Simulation summary

When Br$_2$LaO$_2$Pr (space group P4mm) is calculated with r2SCAN+rVV10, the effective mass of electrons is 0.72 m0.
We ran r²SCAN on BiPt$_2$Y$_2$ (space group P4/mbm) and found that its avg. Bader charge (Y) is 1.77 e, its avg. Bader charge (Pt) is -1.56 e and its avg. Bader charge (Bi) is -0.43 e.
When Sc2AgZn (space group Fm-3m) is calculated with r²SCAN, the bare Drude plasma energy is 5.16 eV, the lowest plasmon frequency is 12.42 eV, the LSPR quality factor −ε′/ε″ (λ = 633 nm) is 0.01, the solar absorptivity of the opaque material is 47 %, the T$_{lum}$ (film thickness 10 nm) is 40 % and the average imaginary part of the interband relative permittivity (800–2500 nm) is 9.6.
We ran r²SCAN on GeY$_2$Zn (space group P2$_1$/m) and found that its plasma frequency ω$_p$ is 2.72 eV, its rms electron group velocity at E$_F$ is 3.34 ×10⁵ m/s, its ρλ is 23.7 ×10⁻¹⁶ Ω m², its plasma frequency along the direction where it is lowest is 2.29 eV, its ω$_p$,max is 2.99 eV and its resistivity–mean free path product along the best axis is 19.7 ×10⁻¹⁶ Ω m².
We ran r²SCAN on Ag2BeGeSe4 (space group I-4) and found that its electron eff. mass (ab plane) is 0.16 m0 and its electron m* (∥ c) is 0.15 m0.
We ran r²SCAN on Pt$_2$VZn (space group P4/mmm) and found that its imaginary part of the interband dielectric function at 3 eV is 18 and its imaginary part of the interband dielectric function at 5 eV is 9.1.
When NNb$_3$O$_7$Sr (space group Cm) is calculated with r²SCAN, the splitting of the top two valence bands is 0.75 eV.
We ran HSE on C$_{12}$H$_{16}$CaCl$_2$N$_4$O$_4$ (space group C2/c) and found that its theoretical E$_g$ (direct) is 4.84 eV and its theoretical band gap in the presence of spin-orbit coupling is 4.84 eV.
We ran r2SCAN+rVV10 on Na2TlOsBr8 (space group P2/m) and found that its occupied Br 4p band centre relative to the VBM is -2.90 eV.
When Sc6Co5Zn (space group Immm) is calculated with r²SCAN, the avg. Bader charge (Sc) is 1.43 e, the avg. Bader charge (Co) is -1.47 e and the avg. Bader charge (Zn) is -1.26 e.
We ran r²SCAN on CuGeMn$_2$Sn (space group Pmma) and found that its minimum manganese–germanium bond distance d$_{min}$ is 2.39 angstrom, its d$_{NN}$(Cu–Cu) is 2.58 angstrom and its minimum manganese–tin bond distance d$_{min}$ is 2.72 angstrom.
When Ag$_4$Ba$_2$Ga$_3$Ge (space group P-4m2) is calculated with r²SCAN, the barium electric field gradient (V$_{zz}$) is -0.79 ×10²¹ V/m², the electric field gradient asymmetry η at the barium nucleus is 0.34, the abs(C$_Q$) for Ba is 4.50 MHz, the position of the highest-frequency peak in the barium NQR spectrum is 2.29 MHz, the germanium electric field gradient (V$_{zz}$) is -9.72 ×10²¹ V/m² and the electric field gradient asymmetry η at the germanium nucleus is 0.00.